Computed values

SiHCl₃(ads) → SiHCl₂(ads) + Cl(ads) over EtCp-precovered (1.9 per nm²) Co/Si-terminated CoSi(100) (slab area 1.56 × 10⁻¹⁴ cm² per cell) was studied in harmonic transition-state theory on rev-vdW-DF2 (remark: this method missed its lab check on clean surfaces' barriers; it may split as it lands; DFT didn't follow the whole path), where its log₁₀ of the forward rate constant kf (s⁻¹) at 200 °C equals 10.2, its log₁₀ of the forward rate constant kf (s⁻¹) at 300 °C equals 10.6 and its log₁₀ of the forward rate constant kf (s⁻¹) at 400 °C equals 10.8. Within r2SCAN, beryllium on the gallium site next to fluorine on the oxygen site (Be_Ga–F_O) in monoclinic gallium oxide (charge state +1, 4-fold coordinated Ga site and 3-fold coordinated O site, C1 symmetry) is found to have an average Be–O bond length over 2 bonds to the defect Be of 1.611 Å, a length of the defect's F-Be bond of 1.843 Å and a net spin magnetic moment of 1 μ_B. the transition state for the gas-phase silylation reaction SnCl₂ + Si₂Cl₆ → Sn(SiCl₃)Cl + SiCl₄ (reaction path with 2S+1 = 1) was studied in ωB97X-D3(BJ), where its Sn···Cl separation in the bond undergoing cleavage equals 2.87 Å, its Sn-Cl Mayer bond order (breaking bond) equals 0.28, its r_Si–Si (bond being broken) equals 2.68 Å, its MBO of the breaking Si–Si bond equals 0.55, its incipient Sn–Si bond distance equals 3.04 Å and its Mayer bond order between the bond-forming Sn and Si atoms equals 0.24. Within HSE06, a Si dangling bond (backed by three Si, a centre of the Pb family) near the interface of SiO₂ on fully strained Si₀.₇₅Ge₀.₂₅(110) (a∥ = a_Si) (0.9 Å into the Si0.75Ge0.25 from interface 1, total charge 0, reaction: Si• + HF → Si-F + H) (remark: one path at one site in one model; not checked against measurements) is found to have an asymptotic reaction energy (separated reactants to separated products) of 0.33 eV. An In atom (with a share of the trapped electrons; neighbours O at 2.11, 2.23, 2.23, 2.28 and 2.42 Å; nearest metal In at 3.22 Å; 1.95 Å from the defect) at an O vacancy (charge 0; the missing O was bonded to 4 In; nearest metals In at 1.8 Å, In at 1.9 Å, In at 2.2 Å, In at 2.9 Å and In at 3.5 Å) in In₂O₃ (amorphous) was studied in r2SCAN (remark: not checked against measurements; a learned potential made the glass; it may ionize in a larger cell; with the core hole its sign may differ), where its initial-state In 1s core-level binding energy shift relative to the In average in the defect-free film equals 0.20 eV and its initial-state In 1s core-level binding energy shift relative to the same atom in the defect-free structure equals 0.42 eV. Within r2SCAN, a vacancy on the Ga site near the interface of SiO₂ on both polar surfaces of GaN (3.3-Å depth in GaN relative to interface 1, (0001) (Ga-polar) GaN face adjoining SiO₂, bonded to 4 N atoms) (remark: one site in one model; not converged with the cell's size; the same calculation in HSE06 missed its lab check) is found to have a trap energy ET − EV for the -1/-2 transition, with respect to the GaN valence band of 1.16 eV and a trap energy ET − EV for the -2/-3 transition, with respect to the GaN valence band of 1.68 eV. a single Br atom on free-standing monolayer hexagonal BN with a one-ring nanopore of six missing atoms, rimmed by 6 atoms each with one H (as landed) was studied in r²SCAN+rVV10, where its highest harmonic normal-mode frequency of the guest with all host atoms fixed equals 100 cm^-1. Within HSE06 ΔSCF, an O atom (bonded to 1 Si at 1.59 Å and 1 Ga at 1.81 Å with an angle of 137°; 3.1 Å from the defect's centre; 1.1 Å into the amorphous SiO2 from the interface) at interstitial H (charge -1; 1.1 Å into the β-Ga2O3 from the interface) in a stack of a-SiO₂/β-Ga₂O₃(-201) (remark: atoms' shifts narrowly missed their lab check; one small model of the interface; includes a wider rearrangement of the stack; a lower structure may be missing; includes this model's interface dipole) is found to have an O 1s core-level shift relative to the mean line in defect-free β-Ga₂O₃ of -0.61 eV. Within G0W0@ωB97X-D3(BJ)//ωB97X-D3(BJ), gaseous NbCl4(NEtMe) (name: tetrachloro(ethylmethylamido)niobium) (remark: not checked against measurements) is found to have a binding energy of occupied level 13 counted down from the HOMO, degenerate levels counted once of 15.3 eV, a binding energy of occupied level 14 counted down from the HOMO, degenerate levels counted once of 16.1 eV, a binding energy of occupied level 15 counted down from the HOMO, degenerate levels counted once of 17.0 eV, a binding energy of occupied level 16 counted down from the HOMO, degenerate levels counted once of 17.4 eV, a binding energy of occupied level 17 counted down from the HOMO, degenerate levels counted once of 20.4 eV and a binding energy of occupied level 18 counted down from the HOMO, degenerate levels counted once of 22.8 eV. Within HSE06, W on Hf's site in HfO2 in Pca21 (net spin 2 μB at charge -2 and 1 μB at charge -3) (remark: one charge is never the lowest (negative U); such values missed their lab check) is found to have a luminescence band width at 0 K for capture of a hole by the defect with charge -3 of 0.42 eV. Within HSE06+D3(BJ)//r²SCAN+rVV10, a 6-atom Mg cluster on monolayer 1T-HfS2 (unreacted with the surface) (remark: the same calculation in r2SCAN+rVV10 missed its lab check; the flat form isn't level) is found to have an energy of the non-flat (heaped or upright) geometry referenced to the flat-lying geometry of -0.55 eV. Within LAK on r²SCAN geometries, a Ga atom (bonded to 4 O; 3.86 Å from the defect) at interstitial H (charge -1; as H on metal; nearest metals Zn at 1.7 Å, Ga at 1.8 Å, Zn at 3.1 Å, Zn at 3.2 Å and Ga at 3.2 Å) in a-GaZnO (Ga:Zn = 1:1) (remark: such values missed their lab check; a learned potential made the glass; usually not the lowest form at this charge) is found to have a nuclear quadrupole coupling constant C_Q of ⁷¹Ga of -24.2 MHz. A surface Ni atom (bonded to 4 Si, and to C and Pt of the adsorbate; 0.3 Å above the adsorbate-free surface's top heavy atom) beside reacted Pt(MeCp)Me3 (split into C2H6Pt (on Ni and Si), C6H7 (on Ni and Si) and CH3 (on Si)) on clean (010) face of orthorhombic NiSi (Pnma, shortest axis b) (adsorption density 0.89 nm⁻²) was studied in r²SCAN ΔSCF on r²SCAN+rVV10 geometries (remark: its lab check passed, but had no case like this; the thin slab distorts; the surface is metastable, as it has a lower form; other products may be lower), where its EB(Ni 2p3/2) − EB(substrate Ni 2p3/2) equals -0.87 eV, its Ni 2p3/2 XPS shift due to initial-state effects, measured from the substrate's own peak equals -0.85 eV and its final-state term of ΔEB(Ni 2p3/2) relative to the substrate peak equals -0.02 eV. The reaction C2H5* + H* → C2H6(g) (recombinative desorption) at two bonded surface atoms (Al-C2H5 and N-H) on otherwise clean AlN(11-20) (simulation box cross-sectional area: 1.07 nm2) was studied in transition-state theory on rev-vdW-DF2//r²SCAN+rVV10 (remark: r2SCAN+rVV10 missed its lab check on barriers), where its common logarithm of the barrier-crossing rate coefficient in s⁻¹ at 1100 °C equals 7.9, its common logarithm of the barrier-crossing rate coefficient in s⁻¹ at 1350 °C equals 8.7 and its common logarithm of the barrier-crossing rate coefficient in s⁻¹ at 1600 °C equals 9.3. Within r2SCAN, an O atom (bonded to 1 In, 1 Ga and 1 Zn; 3.14 Å from the defect) at interstitial H (charge -1; as H on metal; nearest metals In at 1.8 Å, In at 2.7 Å, Zn at 2.8 Å, Zn at 2.9 Å and Zn at 3.5 Å) in amorphous In-Ga-Zn oxide (In:Ga:Zn = 2:1:1) (remark: not checked against measurements; a learned potential made the glass; usually not the lowest form at this charge; without the cell's charged background, about 0.2 eV higher per unit of positive charge; with the core hole its sign may differ) is found to have an initial-state O 1s core-level binding energy shift relative to the O average in the defect-free film of -0.17 eV and an initial-state O 1s core-level binding energy shift relative to the same atom in the defect-free structure of -0.03 eV. polar o-HfO₂ co-doped with cation-site Gd (12.5%) and anion-site F (6.25%) (σ = 0, one Hf₂₈Gd₄O₆₀F₄ SQS supercell, coherent polarization reversal with polar/spacer layer exchange) was studied in PBEsol (remark: not checked against measurements; another path to the same state is lower), where its polarisation switching barrier equals 108.6 meV per formula unit. Within DD-r²SCAN, carbon on the silicon site next to chlorine on the carbon site (C_Si–Cl_C) in 4H-silicon carbide in P6₃mc (lowest-energy structure taken separately for each charge) (remark: its two charges lie on unlike sites or axes; not checked against measurements) is found to have an ε(2+/3+) − Ev of 0.95 eV, a shift per unit pressure of the (+3/+2) defect level measured from the valence band edge, ET − EV of 2 meV/GPa and a pressure coefficient of EC − ε(+3/+2) of 1 meV/GPa. a free-standing (111) slab of monoclinic (P21/c) Hf₀.₅Zr₀.₅O₂ with 6 cation layers (alternating Hf and Zr planes, bare slab, 1 Sr replacing Hf plus 1 O vacancy per 49 Å² in-plane cell, dopants in the topmost cation layer) was studied in r²SCAN on r²SCAN+rVV10 geometries (remark: not checked against measurements), where its energy of solution of rock-salt SrO with formation of monoclinic HfO₂ equals -0.742 eV per Sr and its change in vacuum-level offset upon doping (face nearer the dopants minus far face) equals -0.44 eV. Within RPBE, a single Mn adatom on bare CoSi2(111), ending in a Si-Co-Si trilayer (unreacted with the surface) (remark: the same calculation in r2SCAN+rVV10 missed its lab check) is found to have an energy gain on adsorption of an isolated atom, E(slab) + E(free atom) − E(adatom/slab) of 3.93 eV. the gas-phase dissociative ionization e⁻ + PdMe2(PMe3) → PdMe(PMe3)⁺ + CH3 + 2 e⁻ was studied in PBE0-D3(BJ)//ωB97X-D3(BJ) (remark: not checked against measurements), where its thermochemical threshold at 0 K equals 7.70 eV. Within r²SCAN on r²SCAN+rVV10 geometries, intact adsorbed SiH3 on bare Mo(110) (coverage 0.89 per nm²) (remark: at best metastable, as a reacted form is lower) is found to have an adsorbate-modified work function of 4.51 eV. Manganese on the boron site (Mn_B) in c-boron nitride (net spin moment: 1 μB for charge +1, 2 μB for charge 0, metastable defect configuration for charge 0) was studied in r2SCAN (remark: a lower electronic state was found; this method missed its lab check), where its ε(0/+) − Ev equals 2.07 eV and its donor ionization energy (0/+) equals 2.93 eV. Within r²SCAN on HSE06 geometries, lithium on the gallium site next to manganese on the gallium site (Li_Ga–Mn_Ga) in α-gallium nitride (charge 0, spin 1, about Cs symmetry, nucleus: Mn with 4 N at 1.71 to 1.84 Å, part of the defect and with the most spin) (remark: transition-metal guests' couplings missed their lab check; the orbital term is left out, and may be large) is found to have an isotropic hyperfine constant a of ⁵⁵Mn of -60.7 MHz and a ⁵⁵Mn dipolar HFC constant (A∥ − A_iso)/2 of -22.7 MHz. A C atom (bonded to 3 H and C; one of 8 alike) of intact adsorbed Ti(OiPr)4 on clean Ru(0001) (adsorption density 0.63 nm⁻²) was studied in r²SCAN on r²SCAN+rVV10 geometries, where its C Bader charge (ground state) equals 0.05 e, its Bader charge on C in the core-hole state, including the charge of the hole equals -1.12 e, its Bader electrons gained by the adsorbate upon core-hole creation (overestimates the charge transfer) equals 0.48 and its peak-to-peak variation of the initial-state carbon 1s shift among like atoms equals 0.30 eV.